Calculated properties

According to r2SCAN, ScGeSbO6 in P42nm has a volume per atom of 10.9 Å3/atom.
According to r2SCAN, Lu2Ru2Al in Immm has a volume per atom of 19.1 Å3/atom.
According to r2SCAN, CrFeSb4 in P2/m has a volume per atom of 22.0 Å3/atom.
According to r2SCAN+rVV10, Th2PtSi3 in Imm2 has a volume per atom of 20.8 Å3/atom.